First-principles data

Sn3TiO8 in Cmmm, temperature: 300 by Boltzmann equation in r²SCAN => mean lattice thermal conductivity in r2SCAN at 300 K 22.6 W/(m K), lattice thermal conductivity in its worst direction at 300 K by the Boltzmann equation in r2SCAN 18.65 W/(m K), ratio of the best direction's lattice thermal conductivity to the worst's at 300 K by the Boltzmann equation in r2SCAN 1.44, mean width of the phonons, as a share of their frequency, at 300 K by the Boltzmann equation in r2SCAN 1.30 %, share of the lattice thermal conductivity that is tunnelling between modes at 300 K by the Boltzmann equation in r2SCAN 2.00 %
La(N3)F2 in P21/m by r²SCANh => formation energy -2.0 eV/atom
cubic pyrochlore scandium pyrogermanate, (3 3 1)-oriented surface by r²SCAN+rVV10 (remark: may be polar) => surface energy 1.8 J/m2
Fe3Mn3Ge2Te2 in C2/m by DFT (r2SCAN) => theoretical band gap 0.0 eV
PrRbSe4 in C2 by r²SCAN+rVV10 => volume 31 Å³/atom
In3AsSe6 in P-1 by hybrid DFT (HSE06) => theoretical band gap 1.4 eV
MnYAsO6 in P312 by DFT (r2SCAN) => theoretical least direct gap 2.96 eV
BeZnSn2As4 in I-4, (102) surface by DFT (r2SCAN) => surface energy 0.8 J/m2